Simulation summary

ScB7N8 (space group Cm), +1% [010] uniaxial strain
functional: DFT (LDA)
calculated direct band gap: 1.167 eV